According to r2SCAN meta-GGA, Y3Sc3AsSe5 in Cm (on the lattice of Y3Sc3AsS5) has an average distance from each atom to its closest neighbor of 2.653 Å and a mean bond length between the Se site and its 6 nearest neighbours of 2.727 Å.
According to r2SCAN meta-GGA, triclinic Cd2Hg2Te3S in #1 (-2% uniaxial strain along [001]) has a strain energy of 0.990 meV atom⁻¹ and a uniaxial stress σ (positive in tension) of -0.443 GPa.
According to mTASK, tetragonal LuAsO4 in #125 has a calculated bandgap of 4.83 eV.
At the GGA-PBEsol level, orthorhombic MnNi2 in #63 (remark: not the ground state) shows a density ρ of 9.134 g/cm3, an average distance from each atom to its closest neighbor of 2.435 Å, an a of 2.435 Å, a cell length b of 12.82 Å, a c lattice constant of 4.015 Å and a mean bond length between the Ni site and its 12 nearest neighbours of 2.454 Å.